Simulation summary

Task: estimate the rev-vdW-DF2 on r2SCAN+rVV10 geometries result for one NH3 molecule in compacted SiO2 glass (remark: not checked against measurements; the glass is a bond-switching model; in some cells a lower path may be missing, or one of the path's saddles is unconfirmed, so the barrier may be too low).
Answer: 5-cell median of the bottleneck energy on the easiest permeation path through the glass, relative to the permeant in vacuum 1.04 eV and activation energy for diffusion, from the most stable site to the top of the easiest path through the glass (median of 5 cells) 1.55 eV

Q: What does HSE06 + Boltzmann transport with a constant mean free path give for SrAu2Sn2 (P4/nmm) (r2SCAN structure) (remark: the same calculation in r2SCAN missed its lab check)?
A: The apparent carrier density 1/(e·abs(⟨RH⟩)) at 295 K is 2.12 ×10²² cm⁻³ and the Hall mobility per nanometre of carrier mean free path (T = 295 K) is 1.85 cm²/Vs.

Q: What does B2GP-PLYP-D3(BJ)//ωB97X-D3(BJ) give for the vapor-phase elimination of atomic O from CrOF3 to give CrF3 (remark: not checked against measurements; spin-contaminated)?
A: The BDE at 0 K is 3.02 eV.

Q: What does LDA give for zinc blende GaN with Ca on 8.33% of the cation sites and Ta on 4.17% of the cation sites (stress-free, one quasi-random Ga42Ca4Ta2N48 cell) (remark: not checked against measurements)?
A: The energy difference from the wurtzite phase, E − E_wurtzite is 62.2 meV per formula unit.

Task: estimate the detailed balance with unit sticking on r2SCAN+rVV10//rev-vdW-DF2 result for CH3F(ads) on Rh(211) (remark: the same calculation in rev-vdW-DF2 missed its lab check on binding energies; the slab's lower magnetic state isn't used).
Answer: log10 k_des (s⁻¹) at 200 °C 9.7, log10 k_des (s⁻¹) at 300 °C 10.4 and log10 k_des (s⁻¹) at 400 °C 10.9

Q: What does r2SCAN+rVV10 give for one Al atom on free-standing pristine monolayer MoS2 in the 1H phase, under 4% biaxial tension (remark: not checked against measurements)?
A: The energy barrier for passing through the monolayer from the landing site is 2.02 eV.

Q: What does rev-vdW-DF2 give for the reaction W(Cp)* → W* + (Cp)* on W(110) (remark: this method missed its lab check; no saddle, and the path may rise further)?
A: The barrier along the proposed path, relative to the adsorbed reactant is 0.13 eV.

Task: estimate the r2SCAN+rVV10 result for P42/nmc tetragonal Hf0.5Zr0.5O2, Y on 6.25% of cation sites, compensating O vacancies on 1.56% of O sites (+1% biaxial strain relative to the polar phase's (111) plane, lowest-energy orientation for this phase, one Hf15Zr15Y2O63 SQS cell) (remark: the tetragonal cell is distorted, and is tetragonal only on average).
Answer: mass per unit volume 8.032 g/cm^3 and effective polar vibrational mode frequency 228 cm⁻¹

Q: What does PBEsol+SOC + Landauer transport give for Ti at the Σ5 (210)[001] symmetric tilt grain boundary of Ir (fcc) (substitutional at Ir site, 1.21 solute atoms/nm²) (remark: the same calculation in r2SCAN missed its lab check on pure metals' clean boundaries; may not be converged)?
A: The ΔγGB (specific resistance change from the clean GB) is 0.083 fΩ m², the area-specific resistance is 0.579 fΩ m², the mean probability of electron backscattering at the interface is 53.1 % and the G/A (Landauer) is 0.9170 ×10¹⁵ S/m².

Task: estimate the r2SCAN+rVV10 result for a freestanding (11-20)-oriented α-Al2O3 (corundum structure, R-3c) film 6 cation layers thick (hkl in the 4.8 × 4.8 × 13.0 Å cell setting, 5 H2O/36 Å² adsorbed on each face) (remark: this method missed its lab check).
Answer: surface energy (mean of both faces, relative to the crystal and free H2O at 0 K) -0.84 J/m2 and average adsorption energy E_ads per H2O molecule, referenced to the clean slab (negative if favourable) -1.495 eV

Q: What does r2SCAN give for P42/nmc tetragonal Hf0.5Zr0.5O2, Ca on 6.25% of cation sites, compensating O vacancies on 3.12% of O sites (0% biaxial strain relative to the polar phase's (001) plane, lowest-energy orientation for this phase, one Hf15Zr15Ca2O62 SQS cell) (remark: not checked against measurements; the tetragonal cell is distorted, and is tetragonal only on average)?
A: The direction-averaged optical permittivity is 4.75.

Task: estimate the scalar-relativistic r2SCAN result for a single gas-phase pair of neutral Ta atoms (lowest-energy state found, separate α and β spatial orbitals).
Answer: ⟨S²⟩ at 1.5 Å 0.00, ⟨S²⟩ at 1.6 Å 2.00, ⟨S²⟩ at 1.8 Å 1.42 and ⟨S²⟩ at 2 Å 1.34